PBEsol run on Co5NiSe8 (F-43m) finished: N(E) within ~0.4 eV of E_F = 0.620 states/eV per atom